At the DFT-PBEsol level, Ba2CaMgCd2P2As2 in Cm shows a formation enthalpy of -0.86 eV/atom. According to DFT (LDA), Cu2ZnSiSSe3 in Cm (remark: doubtful: it includes the strain energy of another functional's geometry) has a formation enthalpy of -0.43 eV/atom. At the PET-OMat-S (machine-learned potential) level, Cu8Si in I4/mmm shows a formation enthalpy of -0.03 eV/atom. Experiment gives CdSe (α, P63mc) a formation enthalpy of -146.8 kJ/mol (298.15 K, Knudsen/torsion effusion). According to DFT (r2SCAN), CdSe in Pmmn has a formation enthalpy of -0.68 eV/atom.